formula; space group; case; method; result
monoclinic Pd1 Sc2 Si2; C2/m, no. 12; -; r2SCAN; volume 17 Å³/atom
monoclinic F6 In1 Pd1; C2/m, no. 12; -; r2SCAN+rVV10; "lattice constant a 5.268 Å; lattice constant b 8.078 Å; lattice constant c 5.195 Å; density 5.199 g/cm³; mean distance to the nearest neighbour 1.991 Å; β of the conventional cell 104.4 °"
Ruddlesden-Popper Ba₂ZrO₄; -; +1% [001] uniaxial strain; rigid-ion Morse (force field); "energy relative to the unstrained cell 0.929 meV/atom; uniaxial stress, positive in tension 1.718 GPa"
monoclinic La5 P6 Sc1; C2/m, no. 12; -; PET-OMAD-S (machine-learned potential); "shear modulus (Hill average) 25.25 GPa; Young's modulus (Hill average) 68.11 GPa; Poisson's ratio (Hill average) 0.348; longitudinal speed of sound in a polycrystal 4.651 km/s; transverse speed of sound in a polycrystal 2.243 km/s; elastic Debye temperature 255.0 K"
TiZr3Co4; Pmmm; -; PET-OMat-S (machine-learned potential); volume 16 Å³/atom
Bi1 Sb1 Te3; -; nanosheet; LDA; electron affinity 4.5 eV
hexagonal C3 Hf4 Si1; P6₃/mmc, no. 194; -; r2SCAN; "density 11.57 g/cm³; mean distance to the nearest neighbour 2.332 Å; lattice constant a 3.293 Å; lattice constant c 23.79 Å; mean distance from the Si site to its 12 nearest neighbours 3.045 Å"
trigonal Cl6 Cr1 Mg1 Rb1; P312, no. 149; -; PBEsol; energy of formation -1.6 eV/atom